Calculated properties

TiMoAl (P63/mmc) / DFT-r2SCAN / magnetic moment 0.0 μB/atom
Zr2WRe3 (P63/mmc) / DFT-PBE / magnetic moment 0.0 μB/atom
sulvanite-type Cu3NbTe4 / DFT-PBE / magnetic moment 0.0 μB/atom
Fe5Al4 (I4/mmm, #139) / DFT-r2SCAN (remark: the magnetic order is undecided) / magnetic moment 0.0 μB/atom
ZrMoSb (Pnma, #62) / DFT-r2SCAN / magnetic moment 0.0 μB/atom
Co4Be2AlB (I4/mmm, #139) / DFT-r2SCAN / magnetic moment 0.0 μB/atom
Cs2CeHgI6 (Fm-3m) / r²SCAN+U / magnetic moment 0.2 μB/atom
YScCuZn (P4/nmm) / DFT-PBEsol / magnetic moment 0.0 μB/atom